Crystal, Symmetry, Method, DOS at the Fermi level [per eV per atom]
BaSnSb, "P-6m2, #187", r2SCAN+rVV10, 0.45
Ta2Co3Ge, P63/mmc, r2SCAN meta-GGA, 0.89
RhPd9Pt2, "P4/mmm, #123", r2SCAN meta-GGA, 1.40
SrPdZnSb2, P4/nmm, r2SCAN meta-GGA, 0.20
Sr2LaIr9, R-3m, r2SCAN meta-GGA, 0.80
PtRhTe2, Amm2, r2SCAN meta-GGA, 0.49
NbV2Ga, "P4/mmm, #123", r2SCAN meta-GGA, 0.27
Ba2IrSnN, "P4/mmm, #123", r2SCAN+rVV10, 0.66